According to rev-vdW-DF2//r²SCAN+rVV10, initially bare m-HfO2(-111) after substitution of 6.9 O/nm² by 2 Br per O removed (A = 1.31 nm² per surface cell) (remark: a rebuilt layer, which a real surface needn't reach) has a shift of the vacuum level from the unmodified surface, relative to the potential deep in the slab of 1.80 eV.

At the HSE06//r²SCAN+rVV10 level, an originally pristine α-quartz SiO2(0001) siloxane surface that has adsorbed 7.0 HCl per square nanometer (A = 1.44 nm² per surface cell) (remark: a rebuilt layer, which a real surface needn't reach) shows a shift of the vacuum level from the unmodified surface, relative to the potential deep in the slab of -0.58 eV.

At the HSE06//r²SCAN+rVV10 level, initially clean wurtzite ZnO (10-10) with 4.5 O per nm² replaced by F at 2 F per O (A = 1.34 nm² per surface cell) shows a shift of the vacuum level from the unmodified surface, relative to the potential deep in the slab of 1.37 eV.

According to rev-vdW-DF2//r²SCAN+rVV10, initially pristine α-Al2O3(0001) with HBr adsorbed at 0.7 nm⁻² (A = 1.37 nm² per surface cell) has a shift of the vacuum level from the unmodified surface, relative to the potential deep in the slab of 0.66 eV.